SOGGA gives Ag2Sr2Ge (C2/c) (remark: doubtful: it includes the strain energy of another functional's geometry) a ΔEf of -0.3 eV per atom.

DFT-HSE06 gives WNbSe2Te2 (Cm) (remark: doubtful: it includes the strain energy of another functional's geometry) a ΔEf of -0.5 eV per atom.

HSE06+D3(BJ) gives a nanosheet of MoV2Se6 (C2/m) (number of layers: 1) (remark: doubtful: it includes the strain energy of another functional's geometry) a ΔEf of -0.5 eV per atom.

mBEEF gives La6Mg4BC (C2/m) (remark: doubtful: it includes the strain energy of another functional's geometry) a ΔEf of -0.1 eV per atom.

PET-OMat-S (machine-learned potential) gives In4PdLa (Cmcm) a ΔEf of -0.5 eV per atom.

BEEF-vdW gives GaZr5HfSb2 (Amm2) a ΔEf of -0.6 eV per atom.

DFT-HSE06 predicts that La3Fe2N3P2 (I4/mmm) (remark: doubtful: it includes the strain energy of another functional's geometry) has a ΔEf of -1.0 eV per atom.

DFT-PBEsol predicts that MoCS (Cmc2_1) has a ΔEf of 0.2 eV per atom.

PET-MAD-S 1.6 (machine-learned potential) gives InAgZr2 (P4/mmm) a ΔEf of -0.2 eV per atom.

DFT (LDA) predicts that AgPd2Sr2 (P4/mbm) (remark: doubtful: it includes the strain energy of another functional's geometry) has a ΔEf of -0.4 eV per atom.

vdW-DF-C09 predicts that Co5MoTi6 (Cmmm) (remark: doubtful: it includes the strain energy of another functional's geometry) has a ΔEf of -0.4 eV per atom.

rev-vdW-DF2 gives ordered Cd0.6Zn0.4Se0.2Te0.8 (R3m) (remark: doubtful: it includes the strain energy of another functional's geometry) a ΔEf of -0.4 eV per atom.

optB88-vdW predicts that ordered Mg0.5Cd0.5Se0.5Te0.5 (I2_12_12_1) (remark: doubtful: it includes the strain energy of another functional's geometry) has a ΔEf of -0.8 eV per atom.

DFT-HSE06 gives PtLaGeSi (P2_1/m) (remark: doubtful: it includes the strain energy of another functional's geometry) a ΔEf of -1.2 eV per atom.

SCAN+rVV10 predicts that Al2Ga2NP3 (P3m1) (remark: doubtful: it includes the strain energy of another functional's geometry) has a ΔEf of -0.5 eV per atom.

DFT-PBEsol gives ordered Ag3In0.5Al0.5 (R-3) a ΔEf of 0.0 eV per atom.